## ordered Hf0.25Zr0.75O2 (P1, #1)
r2SCAN+D3(BJ)-ATM results
remark: doubtful
conduction-band effective mass: 1.98 m0